- bare alpha-Al2O3 (0001), Cl atom (bonded to Al of the surface) of reacted GeCl4 (split into Cl3Ge (on Al and O) and Cl (on Al)), coverage 0.73 per nm²: r2SCAN+rVV10 (remark: other products may be lower) Cl–Al bond length to the surface 2.14 Å, height z (z = 0 at the top heavy atom of the adsorbate-free surface) 2.6 Å
- (101) face of alpha-cristobalite (SiO2) bearing 4.9 fluorine atoms per square nanometer, Cl atom (bonded to Al) of intact adsorbed AlMe2Cl, coverage 0.61 per nm²: r2SCAN+rVV10 bonded Cl–Al distance 2.15 Å, height z (z = 0 at the top heavy atom of the adsorbate-free surface) 0.8 Å